Simulation summary

the gas-phase dissociation Zr(OMe)4(PH3)⁺ (in loosely held pieces) → Zr(OMe)4⁺ + PH3 was studied in ωB97M-V//ωB97X-D3(BJ) (remark: not checked against measurements), where its dissociation energy at 0 K equals 1.46 eV. the gas-phase dissociation Pt(vtms)(CO)2⁺ → Pt(CO)2 + SiMe3(vinyl)⁺ (vtms: vinyltrimethylsilane) was studied in ωB97M-V//ωB97X-D3(BJ) (remark: not checked against measurements), where its dissociation energy at 0 K equals 2.40 eV. Within ωB97M-V//ωB97X-D3(BJ), the gas-phase dissociation BPhCl2⁺ → BPhCl⁺ + Cl (remark: not checked against measurements) is found to have a dissociation energy at 0 K of 2.31 eV. the gas-phase dissociation MnCp(C2H4)(CO)2⁻ (in loosely held pieces) → MnCp(CO)2⁻ + C2H4 was studied in ωB97M-V//ωB97X-D3(BJ) (remark: not checked against measurements; the double hybrid and the other functionals disagree), where its dissociation energy at 0 K equals 0.16 eV. the gas-phase dissociation Si(OMe)3(acac)⁻ → Si(OMe)2(acac) + OCH3⁻ (acac: acetylacetonato) was studied in ωB97M-V//ωB97X-D3(BJ) (remark: not checked against measurements), where its dissociation energy at 0 K equals 2.34 eV. the gas-phase dissociation SbMe2(NiPr2)⁻ → SbMe2 + NiPr2⁻ was studied in ωB97M-V//ωB97X-D3(BJ) (remark: not checked against measurements; the ion is at best metastable), where its dissociation energy at 0 K equals 0.83 eV. Within ωB97M-V//ωB97X-D3(BJ), the gas-phase dissociation AlCl2(NMe2)⁺ → AlCl2 + NMe2⁺ (rearranged) (remark: not checked against measurements) is found to have a dissociation energy at 0 K of 1.39 eV. the gas-phase dissociation MnCp(CO)(PH3)⁺ → Mn(CO)(PH3) + Cp⁺ was studied in ωB97M-V//ωB97X-D3(BJ) (remark: not checked against measurements; a ground state's spin is unsure), where its dissociation energy at 0 K equals 6.38 eV. the gas-phase dissociation Te(NH2)(OtBu)⁺ → Te(NH2) + OtBu⁺ (rearranged) was studied in ωB97M-V//ωB97X-D3(BJ) (remark: not checked against measurements), where its dissociation energy at 0 K equals 0.58 eV. the gas-phase dissociation Mg(NEtMe)2⁻ → Mg(NEtMe)⁻ + NEtMe was studied in ωB97M-V//ωB97X-D3(BJ) (remark: not checked against measurements), where its dissociation energy at 0 K equals 2.04 eV. the gas-phase dissociation TiCl4(py)⁻ → TiCl3(py)⁻ + Cl (py: pyridine) was studied in ωB97M-V//ωB97X-D3(BJ) (remark: not checked against measurements; far from the other functionals), where its dissociation energy at 0 K equals 4.09 eV. Within ωB97M-V//ωB97X-D3(BJ), the gas-phase dissociation Hf(OMe)3(OSiMe3)⁻ → Hf(OMe)3⁻ + OSiMe3 (remark: not checked against measurements; the ion is at best metastable) is found to have a dissociation energy at 0 K of 5.02 eV. Within ωB97M-V//ωB97X-D3(BJ), the gas-phase dissociation SbMe2(NEtMe)⁺ → SbMe2 + NEtMe⁺ (rearranged) (remark: not checked against measurements) is found to have a dissociation energy at 0 K of 0.21 eV. Within ωB97M-V//ωB97X-D3(BJ), the gas-phase dissociation LaEt3⁺ → LaEt2 + C2H5⁺ (remark: not checked against measurements) is found to have a dissociation energy at 0 K of 4.18 eV. Within ωB97M-V//ωB97X-D3(BJ), the gas-phase dissociation In(OH)(Me-amd)2⁻ (rearranged) → In(OH)(Me-amd) + Me-amd⁻ (Me-amd: N,N'-dimethylacetamidinato) (remark: not checked against measurements) is found to have a dissociation energy at 0 K of 1.70 eV. Within ωB97M-V//ωB97X-D3(BJ), the gas-phase dissociation Cu(thd)2⁻ → Cu(thd)⁻ + thd (thd: 2,2,6,6-tetramethyl-3,5-heptanedionato) (remark: not checked against measurements) is found to have a dissociation energy at 0 K of 4.19 eV.